[r2SCAN+rVV10] NbOI2 in C2, (1 0 0) surface, terminated by I over I and Nb2O2: computed gap at face = 1.06 eV
[r2SCAN] Sn2Sr3O7 in Cmcm, (1 0 0) surface, terminated by O over Sr: computed gap at face = 2.99 eV
[r2SCAN+U+rVV10] NiRbBr3 in P63/mmc, (11-20) surface, terminated by Br over RbNiBr: computed gap at face = 2.31 eV
[r2SCAN] AlInMgF6 in P312, (2-1-14) surface, terminated by AlInMgF6 over AlInMgF6: computed gap at face = 4.11 eV
[r2SCAN] Cs3LaN18 in P-1, (0 0 1) surface, terminated by N over N and CsN: computed gap at face = 4.07 eV
[r2SCAN] V2Ca3O8 in C2/m, (2 0 1) surface, terminated by O over 2 O: computed gap at face = 3.66 eV
[r2SCAN] BeAs2 in C2/c, (0 0 1) surface, terminated by BeAs over 2 As: computed gap at face = 0.52 eV
[r2SCAN] CaBi2O4 in C2/c, (10-1) surface, ending in O over O and Ca2Bi2: computed gap at face = 3.03 eV
[r2SCAN] Sn7TiO16 in Immm, (0 1 0) surface, terminated by 4 O over TiSn7O8: computed gap at face = 1.70 eV
[r2SCAN+rVV10] ZrSeS2 in P21/m, (1 0 1) surface, terminated by S over Se: computed gap at face = 0.87 eV
[r2SCAN+rVV10] YAsTe in Pnma, (0 0 1) surface, terminated by Y over Te: computed gap at face = 0.19 eV
[r2SCAN+rVV10] AgCd2InS4 in I-42m, (101) surface, ending in half a plane of Ag over S: computed gap at face = 1.08 eV